Relaxed structures from a DFT study of the aqueous cleavage of the Si-Si bond of Si(SiH3)(OH)2-SiH3 (a cluster model of silicon) by OH⁻; 2 further explicit waters

They can include metastable forms and fragments. Learned potentials proposed many of the starting structures.

The reactants' complex (13 H, 5 O and 3 Si atoms, charge -1, singlet), relaxed in B3LYP-D4 in a continuum of water:
21
pbc="F F F"
O 0.712 -1.561 -0.235
Si -0.406 -0.315 -0.361
O -0.371 0.72 0.864
Si 0.074 0.813 -2.389
Si -2.474 -1.449 -0.526
O 3.208 -0.434 0.111
O 2.01 1.611 1.461
O -2.169 0.485 2.773
H 1.649 -1.253 -0.157
H 1.065 1.292 1.273
H 1.434 1.43 -2.357
H 0.041 -0.087 -3.58
H -0.89 1.919 -2.665
H -2.746 -2.303 0.667
H -3.608 -0.488 -0.645
H -2.536 -2.338 -1.722
H 3.555 -0.073 -0.72
H 2.874 0.355 0.614
H 2.122 1.535 2.42
H -1.47 0.554 2.051
H -2.074 -0.412 3.124

The products' complex (13 H, 5 O and 3 Si atoms, charge -1, singlet), relaxed in B3LYP-D4 in a continuum of water:
21
pbc="F F F"
O 1.187 1.466 -2.865
Si 0.761 0.738 -1.42
O 2.281 0.672 -0.727
Si 0.042 -1.455 -1.894
Si -0.021 -1.382 2.421
O -0.317 1.529 -0.565
O 0.164 2.258 1.936
O -2.805 0.667 -0.365
H 0.454 1.745 -3.433
H 2.321 0.324 0.176
H -0.284 -2.22 -0.657
H 1.07 -2.249 -2.629
H -1.188 -1.462 -2.738
H -0.037 -2.866 2.46
H 0.056 -0.859 3.808
H 1.166 -0.931 1.659
H -1.853 0.979 -0.442
H 1.051 1.934 2.146
H 0.008 1.973 0.986
H -1.26 -0.895 1.773
H -2.794 0.036 0.369

An intermediate (13 H, 5 O and 3 Si atoms, charge -1, singlet), relaxed in B3LYP-D4 in a continuum of water:
21
pbc="F F F"
O -1.071 -0.158 -1.422
Si -0.644 -0.38 0.231
O -1.204 -2.101 0.231
Si -2.253 0.248 1.852
Si 1.46 -1.27 0.851
O 0.07 1.291 0.261
O 2.28 2.002 -1.067
O 1.105 0.416 -3.078
H -1.489 -0.951 -1.79
H -2.164 -2.222 0.176
H -3.488 -0.598 1.863
H -1.684 0.136 3.231
H -2.72 1.664 1.732
H 1.911 -2.344 -0.087
H 1.392 -1.923 2.194
H 2.591 -0.299 0.935
H -0.564 1.991 0.042
H 1.484 1.735 -0.523
H 3.035 1.589 -0.622
H 1.641 0.974 -2.473
H 0.313 0.201 -2.535

An intermediate (13 H, 5 O and 3 Si atoms, charge -1, singlet), relaxed in B3LYP-D4 in a continuum of water:
21
pbc="F F F"
O -1.986 -0.874 -0.152
Si -0.519 -0.953 -0.907
O -0.094 0.46 -1.63
Si -0.768 -2.56 -2.59
Si -1.038 1.556 2.508
O 0.605 -1.383 0.215
O 2.846 0.136 0.301
O 1.082 2.218 0.071
H -2.055 -0.319 0.653
H 0.32 1.175 -1.079
H -1.158 -3.874 -2.01
H -1.813 -2.16 -3.571
H 0.512 -2.741 -3.326
H -2.175 0.618 2.067
H -1.928 2.49 3.324
H -0.567 0.685 3.67
H 1.468 -0.891 0.247
H 2.358 0.994 0.272
H 3.273 0.116 1.171
H 1.196 3.168 -0.091
H 0.444 2.139 0.858
